Calculated properties

orthorhombic GaAl₅Co₅ (No. 44) | MACE-MPA-0 (machine-learned potential) | enthalpy of formation: -0.51 eV atom⁻¹
Li4Sr4AsP3 (Pm) | DFT-PBEsol (remark: doubtful) | mean clamped-ion dielectric constant: 8.601 | orientationally averaged refractive index in the long-wavelength limit: 2.933
orthorhombic Ga₅Co₂Sr (No. 71), (100) slab, d_slab = 5.9 Å | DFT-PBEsol | E_vac − EF: 3.90 eV
tetragonal Sn₇Ir₅ (No. 107), Pt(Ir) defect (9-fold site), substituted fraction x = 1/15 | r2SCAN+rVV10 | substitution energy E_sub: -0.33 eV
trigonal Sn₄TaSe₁₀ (No. 164) | r2SCAN+D3(BJ) (remark: doubtful: the cell's symmetry or starting geometry may have kept it from a lower structure) | density of states within about 0.4 eV of the Fermi energy: 0.195 states/eV per atom
chalcopyrite AlAgTe₂ | DFT (r2SCAN) | unit-cell edge length a: 6.374 Å | c: 12.10 Å [experimental value: a = 6.309, c = 11.85 Å (chalcopyrite, 298 K)]
In5Ga3Te2Se6 (P3m1), I substituting for Te (next to 3 In), 1 in 6 | r2SCAN+rVV10 | calculated max. energy gap near EF: 0.556 eV | calculated gap between the highest occupied and lowest unoccupied levels: 0.000 eV
BeZnGe2As4 (I-42m), Te substituting for As, 1 in 16 | hybrid DFT (HSE06) (remark: doubtful: it includes the strain energy of another functional's geometry) | substitution energy E_sub: 0.82 eV